| formula | symmetry | case | method | remark | result |
|---|---|---|---|---|---|
| hexagonal Co | #194 | bound vacancy–boron pair, FM, equilibrium vacancies, p(B2H6) = p(H2) = 1 bar, compound formation neglected | PBEsol on rescaled RPBE geometries | not checked against measurements; beyond the dilute limit, so only a formal value | log₁₀ ceq (dissolved B atoms per host atom, T = 100 °C) -0.7; log₁₀ ceq (dissolved B atoms per host atom, T = 400 °C) 2.7; log₁₀ ceq (dissolved B atoms per host atom, T = 800 °C) 4.4 |
| cubic RuAl | #221 | interstitial B atom (B(i)), in equilibrium with B2H6 and H2 at 1 bar each, compound phases excluded | r²SCAN+rVV10 on rescaled r²SCAN geometries | not checked against measurements; beyond the dilute limit, so only a formal value | log₁₀ ceq (dissolved B atoms per host atom, T = 400 °C) -0.4; log₁₀ ceq (dissolved B atoms per host atom, T = 800 °C) 1.8 |
| Mo | Im-3m | interstitial B, under 1 bar each of B2H6 and H2, if no compound forms | PBEsol on rescaled r²SCAN geometries | the same calculation in r2SCAN missed its lab check on heats of solution; beyond the dilute limit, so only a formal value | log₁₀ ceq (dissolved B atoms per host atom, T = 800 °C) -1.7 |
| OsAl | Pm-3m | interstitial B, under 1 bar each of B2H6 and H2, if no compound forms | PBEsol on rescaled r²SCAN geometries | not checked against measurements | log₁₀ ceq (dissolved B atoms per host atom, T = 100 °C) -7.6; log₁₀ ceq (dissolved B atoms per host atom, T = 400 °C) -2.0 |